Computed values

r2SCAN run on B5O3N3 in P-62m, #189, (10-12) facet finished: specific surface energy = 2.00 J/m²
r2SCAN+rVV10 run on La2CdSe4 in I-42d, #122, (100) facet finished: specific surface energy = 0.60 J/m²
r2SCAN run on FeCoP2 in P21/m, (011) surface, no spin finished: specific surface energy = 1.59 J/m²
r2SCAN run on KGdOF2 in Pnma, #62, (001) facet (remark: perhaps lowered by a distortion) finished: specific surface energy = 0.52 J/m²
r2SCAN run on AlNbO3 in P21, (012) surface (remark: may be polar) finished: specific surface energy = 1.80 J/m²
r2SCAN+rVV10 run on Cs3InS3 in C2/m, #12, (110) facet finished: specific surface energy = 0.31 J/m²
r2SCAN run on Bi2O3 in Pbcn, #60, (010) facet finished: specific surface energy = 0.27 J/m²
r2SCAN+rVV10 run on Sr2CdF6 in I4/mmm, #139, (102) facet finished: specific surface energy = 0.62 J/m²
r2SCAN run on CrRu11AlGe11 in P3, (20-21) surface finished: specific surface energy = 1.91 J/m²
r2SCAN+rVV10 run on SiPCl in R3m, #160, (0001) facet finished: specific surface energy = 0.11 J/m²
r2SCAN run on Nb4Ni14TlTe2 in I4/mmm, (001) surface, no spin finished: specific surface energy = 0.22 J/m²
r2SCAN run on LiCuGa2O4 in P-3m1, (01-13) surface finished: specific surface energy = 1.11 J/m²
r2SCAN run on Zn3Al6SiP4Se8 in I-42m, (001) surface finished: specific surface energy = 0.50 J/m²
r2SCAN run on Ba2Sr2Zr3O8Se2 in I4/mmm, #139, (001) facet finished: specific surface energy = 0.23 J/m²
r2SCAN run on AlRhF6 in R-3, (11-20) surface finished: specific surface energy = 1.14 J/m²
r2SCAN run on Sc5Hf2Cd2B12 in P-3m1, (0001) surface finished: specific surface energy = 0.76 J/m²
r2SCAN run on BaSrCaMgSi2O8 in P3m1, #156, (11-20) facet finished: specific surface energy = 1.08 J/m²
r2SCAN+rVV10 run on RbInTe2 in I4/mcm, (211) surface finished: specific surface energy = 0.35 J/m²
r2SCAN run on Sc2TaN3 in Pnma, #62, (101) facet finished: specific surface energy = 1.78 J/m²
r2SCAN run on Ba4B11O20F in Cmc21, (110) surface finished: specific surface energy = 0.76 J/m²
r2SCAN run on Au2Al3Sn in R-3m, #166, (0001) facet finished: specific surface energy = 0.27 J/m²
r2SCAN run on TaGa3 in I4/mmm, #139, (110) facet finished: specific surface energy = 1.27 J/m²
r2SCAN+rVV10 run on Pt8GaAs in P4/m, #83, (201) facet finished: specific surface energy = 1.32 J/m²
r2SCAN run on Ni4B3 in C2221, (113) surface, no spin finished: specific surface energy = 2.34 J/m²
r2SCAN run on AlNb2N3 in P63/mmc, (20-21) surface finished: specific surface energy = 2.63 J/m²
r2SCAN run on Cu2SiO3 in Amm2, #38, (010) facet finished: specific surface energy = 0.51 J/m²
r2SCAN run on NiAs-type AlAs in P63/mmc, (21-30) surface finished: specific surface energy = 0.59 J/m²
r2SCAN run on LiBiO3 in Pccn, #56, (110) facet finished: specific surface energy = 0.94 J/m²
r2SCAN run on HfTi2Sn3B2O9N2 in P312, (11-20) surface finished: specific surface energy = 1.07 J/m²
r2SCAN run on BaTa2O6 in Fm-3m, #225, (111) facet (remark: may be polar) finished: specific surface energy = 2.20 J/m²
r2SCAN run on Ag4Cd2Al3 in Amm2, #38, (111) facet finished: specific surface energy = 0.71 J/m²
r2SCAN run on Hf2Ni in I4/mcm, (111) surface, no spin finished: specific surface energy = 2.14 J/m²